Ag2InGaO4 [Pmma] by r²SCAN → directionally averaged hole effective mass (harmonic mean) 0.885 mₑ
BeCu2Br4 [I-42m] by BEEF-vdW → directionally averaged hole effective mass (harmonic mean) 1.501 mₑ
ordered Sn0.2Si0.8 [C2/m] by PBE0 → calculated E_gap 1.30 eV
Ca4Pt2FeNiN2 [I4/mmm], +1.6% biaxial strain in (001), no Poisson relaxation by EV93 → DOS near EF (about ±0.2 eV) 0.327 states/eV per atom, near-EF spin polarization 21.10 %, maximum local spin moment 2.192 Bohr magnetons